* stannite Cu$_2$HgGeTe$_4$: r2SCAN bulk modulus 51 GPa
* strontium vanadium fluoride (SrVF$_6$) [R$\bar{3}$m]: PBEsol bulk modulus 64 GPa
* Cd1 Li1 P1 Te4 [I$\bar{4}$]: PBEsol bulk modulus 17 GPa
* Cu3InC [Pm-3m]: SevenNet-l3i5 (machine-learned potential) bulk modulus 139 GPa
* Ag1 Al1 Cl6 Cs1 Fr1 [F$\bar{4}$3m]: PBEsol+SOC bulk modulus 33 GPa
* Se2 Te1 Zn3 [P3m1]: PBEsol bulk modulus 59 GPa
* indium gallium aluminum phosphide (InGa$_2$Al$_3$P$_6$) [P$\bar{4}$m2]: PET-OMAD-S (machine-learned potential) bulk modulus 78 GPa
* GeSnO4 [P2/c]: PBEsol bulk modulus 209 GPa
* ordered MgS$_{0.75}$Te$_{0.25}$ [Cm]: PET-OMat-S (machine-learned potential) bulk modulus 48 GPa
* C1 S2 Se1 Y4 [P2/m]: PET-MAD-S 1.6 (machine-learned potential) bulk modulus 85 GPa
* Ga4SbAsBi2 [I-4]: PET-OMat-S (machine-learned potential) bulk modulus 40 GPa
* titanium tin tantalum selenide (TiSnTaSe$_6$) [P3m1]: rVV10 bulk modulus 39 GPa
* Ag3In3TeSe5 [Cm]: PET-OMAD-S (machine-learned potential) bulk modulus 62 GPa
* zirconium ruthenium germanide (ZrRu$_2$Ge) [P4/mmm]: r2SCAN bulk modulus 217 GPa
* Sc-Al-Ir compound ScAl$_3$Ir$_4$ [Im$\bar{3}$m]: PET-OMAD-S (machine-learned potential) bulk modulus 215 GPa
* GaAlPSb [P2221]: PBEsol bulk modulus 66 GPa